When the band of the bend of NH bonded to two Si (3 modes per cell) at the reacting site before the step N-H* + HfCl4 → N-HfCl3* + HCl on β-Si3N4(0001) with 6.0 NH2 and 6.0 NH per nm² (1.5 nm² cell) is calculated with GGA-PBEsol (remark: such values missed their lab check in r2SCAN+rVV10), the intensity-weighted average harmonic wavenumber is 1188 cm^-1.

When the band of the antisymmetric deformation of CH3 bonded to O (4 modes per cell) at the reacting site after the step O-H* + O-Hf(OMe)3* → (O)2Hf(OMe)2* + MeOH (earlier: Hf(OMe)4 monomer binds at O-H and loses OMe as MeOH) on amorphous SiO2 with 4.1 OH/nm² (cell covering 1.5 square nanometres) is calculated with GGA-PBEsol (remark: such values missed their lab check in r2SCAN+rVV10; one small patch, and a learned potential made the glass; the product may have lower forms), the intensity-weighted average harmonic wavenumber is 1424 cm^-1.

We ran rev-vdW-DF2 on the band of the C-H stretch of CH3 bonded to N (the 6th highest in wavenumber of 7 such; 4 modes per cell) at the reacting site after the step Ta(NMe2)5 → Ta(NMe2)4* + NMe2* on bare ruthenium (0001) substrate (cell covering 1.0 square nanometres) (remark: such values missed their lab check in r2SCAN+rVV10; the product may have lower forms) and found that its intensity-weighted average harmonic wavenumber is 2719 cm^-1.

We ran HSE06 at r2SCAN's lattice on hydrogen in an interstitial position in cubic BAs [F-43m, No. 216] (charge 0, C3v symmetry, local vibrational mode: the 2nd highest of 4, 2-fold degenerate) (remark: may lie within the host's longitudinal optical band) and found that its harmonic wavenumber for a supercell of 64 lattice sites with single-k-point sampling is 748 cm^-1.

When the band of the O-H stretch of hydrogen-bonded OH bonded to two Hf (the lower in wavenumber of 2 such; one mode per cell) at the reacting site after the step O-H* + (O)2HfCl2* → (O)3HfCl* + HCl (earlier: HfCl4 binds at O-H and loses Cl as HCl, then the grafted group loses Cl as HCl to another O-H; one surface proton had also moved) on hydroxylated (001) surface of monoclinic HfO2 with 7.6 bridging OH groups per nm² (cell covering 1.1 square nanometres) is calculated with rev-vdW-DF2 (remark: such values missed their lab check in r2SCAN+rVV10; the product may have lower forms), the harm. freq. is 2760 cm^-1.

We ran PBEsol at r2SCAN's lattice on Si on As's site next to interstitial Li in zinc-blende GaAs [F-43m] (charge 0, C3v symmetry, local vibrational mode: the 3rd highest of 4, shared by the defect's Si and Li, 2-fold degenerate) and found that its harmonic wavenumber for a supercell of 64 lattice sites with single-k-point sampling is 346 cm^-1.

We ran r2SCAN+rVV10 on the band of the bend of CH bonded to two C and two Mo (mixed with the C-C stretch of CH bonded to two C and two Mo; the highest in wavenumber of 5 such; one mode per cell) at the reacting site after the step C5H5* → C5H4* + H* (earlier: Cp is adsorbed alone) on bare Mo(110) (1.1 nm² cell) (remark: such values missed their lab check in r2SCAN+rVV10; the product may have lower forms) and found that its harm. freq. is 1124 cm^-1 and its harmonic band position after H → D exchange is 907 cm^-1.

When Si on Ga's site next to Zn on Ga's site in zinc-blende GaP [F-43m] (charge 0, Cs symmetry, local vibrational mode: the 3rd highest of 3) is calculated with RPBE at r2SCAN's lattice, the harmonic wavenumber for a supercell of 64 lattice sites with single-k-point sampling is 451 cm^-1.